PBEsol run on Zn2SnSe4 (P-42m), V_Sn× defect, 28-atom simulation cell, with respect to the elemental phases finished: formation energy = 2.39 eV
r²SCAN+D3(BJ) run on Th2S2SeH2 (R-3m), ultrathin sheet, layer number N = 1 finished: ionization energy = 7.50 eV
r²SCAN+D4 run on Ga3PAsSb (P1), neutral Cu interstitial, 24-atom cell, from the pure elements (remark: doubtful: it includes the strain energy of another functional's geometry) finished: formation energy = 1.85 eV
PET-MAD-S 1.6 (machine-learned potential) run on enargite-type Cu3SbS4, Sn_Cu defect (site 2 of 2), 1 out of 12 finished: substitution energy = 0.87 eV
HSE06 run on Ga6NP3As2 (Pm), V_As× defect (site 1 of 2), 24 atoms per supercell finished: calculated widest gap near the Fermi level = 0.370 eV, calculated gap between filled and empty levels = 0.000 eV
LDA run on CoPtNiSi3 (R3m), neutral Si vacancy (next to 1 Co, 3 Ni, 3 Pt and 3 Si), 24-atom cell, from the pure elements (remark: doubtful: it includes the strain energy of another functional's geometry) finished: formation energy = 2.55 eV
LAK run on Cs4BeP2 (R-3m), neutral Be vacancy, 28-atom cell, from the pure elements (remark: doubtful: it includes the strain energy of another functional's geometry) finished: formation energy = 1.62 eV
LDA run on AlTiSiN(10-10) (P6_3mc), 7.4 Å slab (remark: doubtful: it includes the strain energy of another functional's geometry) finished: surface energy = 1.51 J/m2
r²SCAN+rVV10 run on Ti5O (C2/c) finished: density of states within about 0.4 eV of the Fermi level = 0.753 states/eV per atom
PBEsol run on TiGe(001) (Cmcm), 9.2 Å slab finished: work function = 3.99 eV
N12-SX run on RbMgAgTe2, thin (100)-oriented layer, t ≈ 9 Å, outermost Te atoms replaced with Se finished: calculated band gap = 2.02 eV
MS-B86bl run on Sc6RuTe2 (P-62m) finished: volume = 22.4 Å³/atom
r²SCAN+SOC run on In3AsSb2 (C2/m), Sn_Sb defect (next to 5 In and 1 Sb), 1 out of 8 finished: density of states within about 0.4 eV of the Fermi level = 0.373 states/eV per atom
r²SCAN run on Sc2C (P-3m1) finished: density of states within about 0.4 eV of the Fermi level = 0.741 states/eV per atom
rMS-RPBEl run on monoclinic AgCNS, B_C defect, 1 out of 8 (remark: doubtful: it includes the strain energy of another functional's geometry) finished: substitution energy = 0.73 eV
rev-vdW-DF2 run on ordered GaP0.5Sb0.5 (I-42d), S_P defect, 1 out of 10 (remark: doubtful: it includes the strain energy of another functional's geometry) finished: substitution energy = 0.21 eV